Simulation summary

rev-vdW-DF2 predicts that the reaction WCl5* + SiH3* → WCl4* + SiH3Cl* on Si-terminated tetragonal WSi2(112) (remark: the saddle is mainly another motion than the bond's breaking; a reactant or product has no intact minimum; further bonds break past the saddle) has a TS W···Cl distance (bond cleavage) of 2.62 Å, a length of the forming Cl-Si bond in the transition state of 2.92 Å, an imaginary frequency of the transition state (magnitude, rigid slab) of 84 cm-1, a Q_ads^TS (Bader, net) of -2.36 e and a change in forward activation energy on including zero-point energy of 0.00 eV.